Task: estimate the OFR2 result for InRu3Sc2 in Cmmm.
Answer: DOS within ~0.2 eV of EF 0.987 states/eV per atom

Q: What does rVV10 give for S5V2 in P21/m ((001)-plane biaxial strain: +1%) (remark: without LO-TO splitting)?
A: The top zone-centre optical mode is 530 cm-1.

Q: What does PBEsol give for ordered Ge0.5Si0.5SSe in C2?
A: The atomic volume is 24.4 Å³ per atom.

Q: What does HSE06 give for BaCaS3Sr in C2/m?
A: The calculated band gap is 3.24 eV.

Q: What does optB88-vdW give for WAl4 in I4/m?
A: The calculated band gap is 0.00 eV.

Q: What does r²SCAN+D3(BJ)-ATM give for CV2Zn2 in R-3m?
A: The E_f is -0.31 eV/atom.

Task: estimate the PBEsol result for Bi2Ti3 in R-3m.
Answer: atomic volume 20.6 Å³ per atom

Q: What does PBEsol give for CdKLiS2 in P3m1?
A: The calculated band gap is 1.59 eV.

Task: estimate the SOGGA result for Hf2BTe in R-3m.
Answer: atomic volume 18.2 Å³ per atom

Q: What does PBEsol give for L12 Rh3Ti?
A: The DOS within ~0.2 eV of EF is 0.905 states/eV per atom and the ⟨vF⟩ is 4.110 10⁵ m/s.

Q: What does r²SCAN+SOC give for alpha′-Ag3In (shear strain of +3.38% between the [001] and [110] directions)?
A: The DOS within ~0.2 eV of EF is 0.289 states/eV per atom, the ⟨vF⟩ is 12.54 10⁵ m/s and the shear stress is 0.850 GPa.

Q: What does r²SCAN give for B3KS5 in P1 (uniaxial strain ε = +2.4% along [010]) (remark: without LO-TO splitting)?
A: The top zone-centre optical mode is 962 cm-1.